Simulation summary

LAK predicts that orthorhombic Ca2Pd2Al4SiGe (Amm2, #38) has a formation energy per atom of -0.6 eV atom⁻¹.
DFT (PBEsol) predicts that TiNiSi-type TiPtGe has a formation energy per atom of -0.9 eV atom⁻¹.
r²SCAN+D4 predicts that orthorhombic CaO3 (Aea2, #41) (remark: doubtful: it includes the strain energy of another functional's geometry) has a formation energy per atom of -1.6 eV atom⁻¹.
DFT (LDA) predicts that monoclinic MgAg5Ga6 (C2/m, #12) (remark: doubtful: it includes the strain energy of another functional's geometry) has a formation energy per atom of 0.0 eV atom⁻¹.
vdW-DF2 gives monoclinic Ga3Al3SbP2As3 (Cm, #8) a formation energy per atom of -0.5 eV atom⁻¹.
rev-vdW-DF2 gives triclinic Sn2SiGeS4Se4 (P1, #1) a formation energy per atom of -0.3 eV atom⁻¹.
DFT (PBEsol) predicts that triclinic Zn4As5P3 (P1, #1) has a formation energy per atom of -0.1 eV atom⁻¹.
DFT (r2SCAN) gives NbWB (Cmcm) a formation energy per atom of -0.6 eV atom⁻¹.
DFT (r2SCAN) gives a sheet of Ti2ZrMoSe8 (C2/m) (1 layer) (remark: doubtful: it includes the strain energy of another functional's geometry) a formation energy per atom of -1.1 eV atom⁻¹.
MACE-MPA-0 (machine-learned potential) predicts that Cs4RuO4 (C2/m) has a formation energy per atom of -1.3 eV atom⁻¹.
rVV10 gives monoclinic WHfS4 (C2/m, #12) a formation energy per atom of -1.1 eV atom⁻¹.
PET-OMat-S+D3(BJ) (machine-learned potential) gives trigonal GaBAs2 (P3m1, #156) a formation energy per atom of 0.1 eV atom⁻¹.